Crystal, Symmetry, Case, Theory, Remark, Computed minimum direct band gap [eV]
YScN2, "P3m1, trigonal", -, PBE0, -, 2.407
Al2GaAs3, "P3m1, trigonal", +1.5% (0001) biaxial strain, GLLB-SC, -, 1.524
LaSrRbTeO6, "F-43m, cubic", -1.6% (111) biaxial strain, HSE06@PBE, "doubtful: the cells may differ in a second way, such as a distortion that only some of them made, so their differences needn't come from the stated change", 4.812
InSc4N5, "R-3m, rhombohedral", +0.75% uniaxial deformation along [11-20], r2SCAN, -, 1.796
Janus SnSSe, -, pressure: 1 GPa, GW (G0W0@LDA), -, 1.703
TiHfPbSrO6, "Pmmm, orthorhombic", -, mBJ, -, 3.123
SnGeTiSiO8, "Imm2, orthorhombic", -, r2SCAN, -, 2.421
Al3P3N8, "P-6, hexagonal", -, LDA, -, 0.439
AlGaS3, "Pmn21, orthorhombic", -, HSE06@PBE, -, 2.579
ZnPbSe2, "P-6m2, hexagonal", -, B3LYP, "doubtful: the step to a band edge, which was taken from another method's bands, may not hold here", 1.154
Sb2Te3, "Pnma, orthorhombic", -, LDA, -, 0.416
Cd2SeTe, "P-4m2, tetragonal", -, PBE0, -, 1.829